Calculated properties

Experiment gives Al2O3 (phase not stated) a density of 3.98 g/cm³. When Rh2O3(II)-type Al<sub>2</sub>O<sub>3</sub> is calculated with r²SCAN, the a-axis length is 7.011 angstrom, the cell length b is 4.796 angstrom, the length of lattice vector c is 4.935 angstrom, the ρ is 4.081 g/cm^3, the average nearest-neighbor distance is 1.857 angstrom and the average distance from Al to its 6 nearest neighbors is 1.924 angstrom.

When the (11-20) surface plane of MgCu<sub>2</sub>Se<sub>2</sub> (magnesium copper selenide) in No. 166 (11.7 Å slab) is calculated with HSE06, the valence band maximum below the vacuum level is 5.52 eV.

We ran v2-sregTM on Bi incorporated on the Si sublattice (5-fold site) in BaPdSi<sub>3</sub> (barium palladium silicide) in No. 107 (1 out of 15) and found that its mean density of states in a window of roughly ±0.4 eV centred on E<sub>F</sub> is 0.338 states/eV per atom.

When the (11-20) surface of Mg2Cd3S3Se2 in R3m (6.2 Å film) is calculated with HSE06, the calculated E<sub>g</sub> is 2.87 eV.

When the La-Ru-Cd compound La<sub>2</sub>Ru<sub>2</sub>Cd in No. 71 is calculated with PBEsol+DMFT, the calculated E<sub>g</sub> is 0.00 eV.

We ran LDA on Cu substituting for Zn (site 5 of 6) in Cd2Zn6S5Te3 in P3m1 (1 in 18) (remark: doubtful) and found that its total spin magnetic moment of the cell is 0.000 μ_B and its highest spin moment of any atom is 0.000 μ_B.

When NbTi2Se6 in C2/m is calculated with HSE06, the mean density of states in a window of roughly ±0.4 eV centred on E<sub>F</sub> is 0.324 states/eV per atom.

Experiment gives undoped CaO (Fm-3m) a band gap of 7.0 eV. When Bi incorporated on the Ca sublattice in rock-salt CaO (1 out of 16) is calculated with DD-r2SCANH, the calculated maximum gap around the Fermi energy is 4.290 eV, the calculated HOMO-LUMO energy gap ΔE<sub>HL</sub> is 0.000 eV, the total spin magnetic moment of the cell is 1 μ_B and the highest spin moment of any atom is 0.344 μ_B.

When a neutral Pt-on-Y antisite defect in Y-Pt-Ag compound Y<sub>2</sub>Pt<sub>9</sub>Ag in No. 123 (24-atom simulation cell, with respect to the elemental phases) is calculated with PBEsol (remark: doubtful), the E<sub>form</sub> is 4.24 eV.

When an ultrathin sheet of Sb<sub>4</sub>S<sub>2</sub>SeTe<sub>3</sub> in No. 8 (1-layer slab) is calculated with LDA (remark: doubtful: it includes the strain energy of another functional's geometry), the enthalpy of formation is -0.13 eV/atom.

When a (100)-oriented K<sub>2</sub>HOBr surface in No. 11 (12.6 Å slab) is calculated with SCAN, the electron affinity (EA) is 0.73 eV.

We ran WC on a neutral vacant Se site (next to 4 Zn) in CdZn<sub>3</sub>Se<sub>2</sub>Te<sub>2</sub> in No. 160 (32-atom simulation cell, with respect to the elemental phases) (remark: doubtful: it includes the strain energy of another functional's geometry) and found that its E<sub>form</sub> is 3.62 eV.

When Ba3P2S8 in P-3m1 is calculated with PBEsol+D3(BJ), the volume per atom is 23.7 Å3/atom.

We ran PBEsol on InGa4Sb5 in Imm2 (remark: without LO-TO splitting) and found that its maximum zone-center phonon frequency (no LO-TO splitting) is 219 cm-1.

We ran PBEsol+DMFT on the V-Ga compound VGa<sub>3</sub> in No. 139 and found that its largest long-lived d-shell local moment in the paramagnetic state is 0.244 μ_B, its maximum equal-time d-shell moment is 1.895 μ_B and its quasiparticle mass enhancement is 1.318.

When Ni incorporated on the Ru sublattice in Nb-Mn-Ru compound Nb<sub>5</sub>Mn<sub>4</sub>Ru in No. 123 (1 out of 4) is calculated with r2SCAN+rVV10, the mean density of states in a window of roughly ±0.4 eV centred on E<sub>F</sub> is 0.503 states/eV per atom, the spin polarization near the Fermi level is -2.19 %, the total spin magnetic moment of the cell is 0.925 μ_B and the highest spin moment of any atom is 0.426 μ_B.